DFT results

Br1 N1 Th1 [P4/nmm], electron trapped by its own lattice distortion
functional: r2SCAN+rVV10
remark: no self-trapped carrier was found
self-trapping energy: 0.00 eV